Computed values

r2SCAN+U+rVV10 run on rhombohedral Mn3CoO8 (space group No. 166) finished: rms displacement along one axis at 0 K (Co) = 0.035 Å, rms displacement along one axis at 0 K (Mn) = 0.036 Å, rms displacement along one axis at 0 K (O) = 0.051 Å
r²SCAN run on monoclinic indium metaphosphate (InP3O9) (space group No. 9) (remark: signs depend on the cell's orientation) finished: Pockels coefficient (r23) = 0.92 pm/V, Pockels coefficient (r42) = 0.50 pm/V, Pockels coefficient (r21) = 0.37 pm/V, Pockels coefficient (r33) = -0.32 pm/V, Pockels coefficient (r11) = 0.26 pm/V, Pockels coefficient (r51) = -0.22 pm/V
r2SCAN+rVV10 run on monoclinic indium monosulfide (InS) (space group No. 12) finished: mean on site force constant (In) = 122 N/m, mean on site force constant (S) = 114 N/m
r2SCAN+SOC run on triclinic GaInZnTeS3 (space group No. 1), free carriers (electrons) finished: Seebeck coefficient at 300 K (doping 1e+18 per cm³) = -304 μV/K, Seebeck coefficient at 300 K (doping 1e+19 per cm³) = -128 μV/K, Seebeck coefficient at 300 K (doping 1e+20 per cm³) = -47 μV/K
r²SCAN run on BaI2·2H2O (space group C2/c) finished: rms displacement along one axis at 298 K (Ba) = 0.143 Å, rms displacement along one axis at 298 K (O) = 0.154 Å, rms displacement along one axis at 298 K (H) = 0.219 Å, rms displacement along one axis at 298 K (I) = 0.150 Å
r2SCAN+rVV10 run on tetragonal Fe2RaSe4 (space group No. 87), at 600 K finished: lattice thermal conductivity = 0.67 W/(m K), isotopically pure lattice thermal conductivity = 0.67 W/(m K), lattice thermal conductivity in 100 nm grains = 0.61 W/(m K), lattice thermal diffusivity = 0.42 mm²/s, isochoric heat capacity = 1.58 MJ/(m³ K), heat capacity weighted anharmonic linewidth percent of frequency = 7.6
r²SCAN run on orthorhombic CaBaGe (space group No. 62) finished: isochoric specific heat at 298 K = 0.291 J/(g K)
r2SCAN+U run on Sr2CoO2Cl2 (space group I4/mmm) (remark: without LO-TO splitting) finished: highest zone-center phonon frequency = 515 cm⁻¹